Q: What does PBEsol ΔSCF on r2SCAN+rVV10 geometries give for a Ti atom (in Cl3Ti; bonded to 3 Cl, and to 2 O of the surface) of the adsorbed product of the step O-H* + TiCl4 → O-TiCl3* + HCl on rutile SnO₂(110) hydroxylated to 4.7 terminal OH and 4.7 bridging OH per nm² (coverage 0.78 per nm²) (remark: not checked against measurements; the product may have lower forms; less sure for a transition metal in a compound)?
A: The Ti 2p3/2 XPS peak shift in binding energy, referenced to Ti with 4 bonded Cl neighbours in TiCl₄ vapour is -2.24 eV.

Q: What does r2SCAN ΔSCF on r2SCAN+rVV10 geometries give for a Ti atom (in Cl3Ti; bonded to 3 Cl, and to 2 O of the surface) of the adsorbed product of the step O-H* + TiCl4 → O-TiCl3* + HCl on hydroxylated anatase TiO₂ (001) facet with 4.7 singly coordinated OH groups per nm² (coverage 0.78 per nm²) (remark: its lab check passed, but had no case like this; the real surface's full reconstruction is left out; the product may have lower forms; less sure for a transition metal in a compound)?
A: The Ti 2p3/2 chemical shift referenced to the substrate's own Ti 2p3/2 line is -0.43 eV, the initial-state Ti 2p3/2 chemical shift referenced to the substrate signal is -0.68 eV and the core-hole screening contribution to the Ti 2p3/2 BE shift relative to the substrate signal is 0.25 eV.